Calculated properties

crystal	space group	system	theory	remark	result
gaseous PCl(SMe)	-	name: chloro(methanethiolato)phosphorus	ωB97M-V//ωB97X-D3(BJ)	not checked against measurements	EA (adiabatic) 1.79 eV
gas-phase dissociative ionization e⁻ + TaMe5 → TaMe4⁺ + CH3 + 2 e⁻	-	-	r²SCAN-D4//ωB97X-D3(BJ)	not checked against measurements	0 K thermochemical threshold energy 7.77 eV
Si-terminated CoSi2(111): SiH3OC(CH3)(CHC(CH3)(O))* -> SiH2OC(CH3)(CHC(CH3)(O))* + H*	-	-	optB88-vdW//rev-vdW-DF2	the same calculation in rev-vdW-DF2 missed its lab check; a lower, chelated state may have been missed; the saddle is mainly another motion than the bond's breaking	activation energy (Ea) relative to the adsorbed reactant state 0.32 eV
monoclinic InGaZnO4 (indium gallium zinc oxide)	P2/m, monoclinic	vacancy–H complex (Vac_Zn–H_i), Ga and Zn ordered in rows, charge 0, spin 1/2, about C1 symmetry, nucleus: Ga with 4 O at 1.82 to 1.88 Å, 2.69 Å from the atom with the most spin	HSE06	this charge is never the stable one; the isotropic part lacks core polarization	A_iso(⁶⁹Ga) -31.4 MHz; b(⁶⁹Ga) (axial hf term, A∥ = a + 2b) 0.23 MHz
CoAl thermal ALD recipe (dose 1: Co(Me-amd)2, dose 2: Al(CH3)2Cl, dose 3: H2, substrate: Al/Co-terminated CoAl(110))	-	doses: 10 Pa for 2 s then 100 Pa for 10 s then 100 Pa for 10 s, with 5 s purges, Me-amd: N,N'-dimethylacetamidinate	a mean-field microkinetic model on optB88-vdW//rev-vdW-DF2 (worse than guessing on published processes)	this model missed its lab check; the model has no sink for the precursor's carbon, so any that stays limits growth; self-limited growth, with solid AlN favoured; the cycles swing, perhaps falsely, and their mean is taken	net growth per cycle of aluminum at a deposition temperature of 100 °C 0.24 atoms/nm²; net growth per cycle of cobalt at a deposition temperature of 100 °C 0.24 atoms/nm²
W adatom on a free-standing graphene sheet with a C monovacancy edged by 3 N dopants, one on each rim site	-	at the global energy minimum	r²SCAN+rVV10	a lower state that displaces an atom of the sheet isn't counted	out-of-plane distance from the centre plane of the sheet 0.47 Å; Bader partial charge of tungsten 1.99 e; atomic moment of tungsten by Hirshfeld analysis 0.00 Bohr magnetons; net spin magnetization 0 Bohr magnetons; closest W–N distance 1.79 Å; closest W–C distance 1.96 Å
a shorted capacitor of polar (Pca21) Hf0.5Zr0.5O2 (001) between Mo(110) electrodes	-	8 cation planes thick, ordered alloy, bcc Mo strained to fit the film, abrupt single-domain model, polarization counted from cubic fluorite, with W in place of all the outermost cations and 1 O added for each outermost cation at its top interface, at the top electrode	r²SCAN+rVV10	this method missed its lab check; includes any change in the interface's bonding	Φn(P away from electrode) − Φn(P toward electrode) 0.82 eV; ferroelectric modulation of the electron barrier height after scaling to a thick film (polarisation away from minus towards the electrode) 0.93 eV; effective screening length λ_eff 0.075 Å
Si(100)-(2×1), with one H on each dimer atom	-	(tert-butyl)phosphine adsorbed, 1.18 nm² cell, gas at 10 Pa	transition-state theory on optB88-vdW//r²SCAN+rVV10	not checked against measurements	base-10 logarithm of the equilibrium fractional coverage of the intact adsorbate at 250 °C, without reactions -8.6
zinc blende AlN	-	σij = 0 for all components	LDA	-	lattice parameter a 4.342 Å
vacancy of Se beside a vacancy of Se across the layer in free-standing monolayer 2H-WSe2	-	-	HSE06	not checked against measurements	E_f(q = 0), referenced to bulk Se 5.35 eV; defect formation energy in the neutral charge state, W-rich limit 3.41 eV; defect formation energy in the neutral charge state, Se-rich limit 5.35 eV
ZnCl2 bulk	Pna21	etch reaction ZnCl2(s) + 2 N2H4(g) → ZnCl2(N2H4)2(g)	r²SCAN+rVV10	-	overall reaction energy, normalized per atom removed -0.55 eV
gas-phase dissociative electron attachment e⁻ + InMeF → InF⁻ + CH3	-	-	r²SCAN-D4//ωB97X-D3(BJ)	not checked against measurements	0 K thermochemical threshold energy 0.16 eV
Yb-doped antipolar orthorhombic Pbca ZrO2 with 6.25% Yb on the cation sites and 1.56% charge-compensating O vacancies on the O sites	-	cell and ions relaxed to zero stress, single Zr30Yb2O63 SQS cell	r²SCAN+rVV10	-	mean net Bader charge of Yb 2.20 e; mean net Bader charge of Zr 2.69 e; mean net Bader charge of O -1.35 e
acid dissociation [Hf(C4H3O6)(OH)(H2O)4] ⇌ [Hf(C4H3O6)(OH)2(H2O)]⁻ + H⁺ + 2 H2O in water	-	ligand, in any protonation state: L-tartrate	PBE0-D3(BJ)/SMD//B3LYP-D4 with 12 explicit outer waters	the same calculation in ωB97M-V/SMD missed its lab check; the method's mean absolute error on like measurements is 2.2 log units	acid dissociation constant (pKa) at 25 °C -0.8
non-crystalline In–Ga–Zn oxide with [In]:[Ga]:[Zn] = 1:1:4	-	O atom (bonded to 1 In and 3 Zn at 1.99 to 2.15 Å), quenched structure 1, no defects	LAK on r²SCAN geometries	such values missed their lab check; a learned potential made the glass; the sign means little, as η is near 1	nuclear quadrupole coupling constant C_Q of ¹⁷O -1.75 MHz
monoclinic zirconium oxide	-	Cl substituting for O (ClO), charge +2, spin 1/2, on the O site with 3 Zr at a mean 2.09 Å, about C1 symmetry, nucleus: Zr with 7 O at 2.05 to 2.31 Å, 2.15 Å from the atom with the most spin	DD-PBE0 on HSE06 geometries	this charge is never the stable one; the isotropic part is numerically unsure by about 3 MHz; the isotropic part lacks core polarization	⁹¹Zr isotropic hyperfine coupling constant 10.1 MHz
O_i defect in amorphous In-Zn oxide, cation ratio In:Zn = 1:1	-	at a site where it rests at charge 0 as a peroxide ion, with O bonded to Zn at 2.04 Å, In at 2.21 Å, Zn at 2.27 Å, and O bonded to Zn at 2.07 Å, In at 2.17 Å, Zn at 2.28 Å	DD-PBE0	a learned potential made the glass; not checked against measurements, and a related check on crystals missed; one site in one model	Ec − ε(2−/0) 0.77 eV; ε(2−/0) − Ev 1.84 eV
isolated neutral Zn–Ta atom pair	-	lowest electronic state found, relative to the separated-atom limit	scalar-relativistic CCSD(T)	not checked against measurements; lacks spin-orbit coupling, which matters here	two-body interaction energy at 1 Å separation 157.4 eV; two-body interaction energy at 1.1 Å separation 98.92 eV; two-body interaction energy at 1.2 Å separation 63.15 eV; two-body interaction energy at 1.3 Å separation 41.04 eV; two-body interaction energy at 1.4 Å separation 27.20 eV; two-body interaction energy at 1.5 Å separation 18.34 eV
C on Si's site with added H near the interface of SiO2 on the polar faces of 4H-SiC	-	3.2 Å into the 4H-SiC from interface 1, the Si face, (0001), of 4H-SiC against SiO2	r²SCAN	one site in one model; the passivant doesn't stay bonded at the defect; not checked against measurements	binding energy (positive if bound) relative to interstitial H 7.0 Å into the 4H-SiC (Fermi level at the VBM of 4H-SiC) 2.05 eV; binding energy (positive if bound) relative to interstitial H 7.0 Å into the 4H-SiC (Fermi level at mid-gap of 4H-SiC) 2.26 eV
amorphous SiO2 surface bearing 4.1 OH per square nanometre	-	etch step (*O)3SiF + H2O(g) → (*O)2SiF(OH) + *OH (H2O breaking the Si-O back bond), bonded neighbors of one Si in the initial state: F (1.58 Å), O (1.60 Å), O (1.61 Å), O (1.64 Å), lateral cell area 1.45 nm²	HSE06-D3(BJ)//r²SCAN+rVV10	r2SCAN+rVV10 missed its lab check on barriers; a higher saddle may lie on the way; one patch of a glass that a learned potential made; one site of one small amorphous model; the reference surface relaxed to a lower form; the surface is metastable, as it has a lower form	activation barrier relative to the adsorbed state 1.28 eV; relative energy of the transition state, with the separated reactants as zero 0.63 eV; Eb,rev 2.09 eV
subsurface interstitial H under the ferromagnetic Ni(111) surface	-	most stable subsurface site at depths of 2.15 to 4.3 Å, 2.1 H per nm²	rev-vdW-DF2	this method missed its lab check on pure metals	dissolution energy of hydrogen (reference: 0.5 H2 gas, negative means exothermic) 0.17 eV; E − E(H on surface) 0.71 eV
AlHMe2 adsorbed on hydroxylated anatase TiO2(001), with 4.7 terminal OH per nm²	-	adsorbed as the whole molecule, 0.78 per square nanometre	r²SCAN+rVV10	the real surface's reconstruction is left out; at best metastable, as a reacted form is lower in r2SCAN+rVV10	adsorption-induced deformation energy of the surface 0.68 eV; adsorbate deformation energy 0.46 eV; interaction energy of the strained adsorbate and surface in the distortion/interaction analysis -2.77 eV; non-local dispersion part of the adsorption energy -0.30 eV
pseudomorphic Pt/Ag(111)	-	θ = 2 ML	r²SCAN+rVV10	-	surface work function 5.79 eV; shortest interfacial bond length to substrate Ag 2.82 Å; average Bader charge of the first-layer atoms -0.08 e; surface-layer spin moment per atom, magnitude, from Hirshfeld analysis 0.34 Bohr magnetons; d-band center of the top layer relative to the Fermi level -2.09 eV
NH adlayer on Si-terminated NiSi2(111)	-	A = 1.15 nm²	RPBE//rev-vdW-DF2	not checked against measurements; the surface itself rearranges	average formation energy per adsorbate at a coverage of 12.2 nm⁻², relative to gas-phase NH3 and H2 0.58 eV